Simulation summary

At the HISS level, Sn substituting for Ga, with H added, near the a-Al<sub>2</sub>O<sub>3</sub>/a-InGaZnO<sub>4</sub> interface (2.5 Å into the a-InGaZnO<sub>4</sub> from interface 2) (remark: one site in one model; a metastable level in HSE06; includes a wider rearrangement of the stack; the same calculation in HSE06 missed its lab check) shows a +1/0 CTL referenced to the VBM of amorphous InGaZnO<sub>4</sub> of 2.34 eV. At the r²SCAN with HSE06 band edges level, a Pt<sub>Pb</sub> center in tetragonal TiPbO<sub>3</sub> (remark: a charge may not be stable; such peaks were too low in GaN) shows a PL peak position for radiative electron capture by the +1 charge state of 1.91 eV. At the LC-ωPBE-D3(BJ)/SMD//B3LYP-D4 level, hydrolysis of the Si-N bond of SiF<sub>2</sub>-NH in ring SiF<sub>2</sub>NH(SiH<sub>2</sub>NH), a cluster model of silicon nitride, in water (extra explicit H2O: 3, medium: pure water, mechanism: associative) (remark: this method missed its lab check; the change with temperature is unreliable; ωB97M-V's Si-N barriers are far below those from measured etch rates) shows a base-10 logarithm of the per-bond Eyring rate (s⁻¹) in neat water at 80 °C of 7.4 and a base-10 logarithm of the per-bond Eyring rate (s⁻¹) in neat water at 160 °C of 7.1. At the r2SCAN meta-GGA level, the (Na<sub>Cu</sub>–H<sub>i</sub>) defect complex in cubic Cu<sub>2</sub>O (space group Pn-3m) (charge +1, atom: O with 1 H at 0.98 Å, 3 Cu at 1.90 to 1.96 Å and 1 Na at 2.32 Å, 1.0 Å from the defect) shows a ground-state q<sub>Bader</sub>(O) of -1.25 e and a Δq<sub>Bader</sub>(O) relative to the pristine bulk of -0.15 e. According to B2GP-PLYP-D3(BJ)//ωB97X-D3(BJ), the gas-phase dissociation LaCl2(OSiMe3) → LaCl(OSiMe3) + Cl (remark: not checked against measurements) has a bond dissociation energy at 0 K of 5.22 eV. At the LC-ωPBE-D3(BJ)/SMD//B3LYP-D4 level, Ge–Si bond oxidation in Ge(SiH<sub>3</sub>)(OH)<sub>2</sub>-SiH<sub>3</sub> (SiGe cluster model) by aqueous H<sub>2</sub>O<sub>2</sub> (stepwise oxidation, etchant concentration 1 mol/L, no extra explicit H2O) (remark: this method missed its lab check; ωB97M-V's barriers for Ge and SiGe are far above those from measured etch rates) shows a Gibbs free energy of activation ΔG‡ at 25 °C for the greatest climb from the reactants or any previously reached minimum of 129.6 kJ/mol and a per-bond log10 TST rate (rate in s⁻¹) for 1 M etchant at T = 25 °C of -9.9. According to r²SCAN with half a core hole, an O atom (neighbours Ga at 1.94 Å (which has 6 O), Ga at 1.97 Å (5 O), In at 2.06 Å (5 O); 2.81 Å from the defect) at an O vacancy (charge 0; the missing O was bonded to 2 In and 1 Ga; nearest metals In at 2.2 Å, In at 2.3 Å, Ga at 2.9 Å, In at 3.0 Å and Zn at 3.4 Å) in amorphous 2:3:1 indium-gallium-zinc oxide (broadening of 1 eV, energy axis shifted so the ZnO peak matches experiment) (remark: such values missed their lab check; a learned potential made the glass; it may ionize in a larger cell) has an E<sub>onset</sub> (O K-edge, σ = 0.25 Mb) of 530.29 eV, an intensity-weighted mean energy of the O K-edge absorption (528–548 eV) of 538.93 eV, an O K-edge XAS peak position (1st of 3 peaks) of 531.2 eV, an O K-edge absorption peak energy (2nd of 3 peaks) of 534.9 eV and an O K-edge XANES peak position (peak 3 of 3) of 540.6 eV. At the HISS level, Cu on Ti's site in anatase TiO2 (space group I41/amd) (net spin 4 μB at charge +1 and 3 μB at charge 0) (remark: the same atoms are lower as another defect; the host also self-traps holes; such values missed their lab check) shows a Franck-Condon photoionization energy for hole release from charge +1 of 2.55 eV.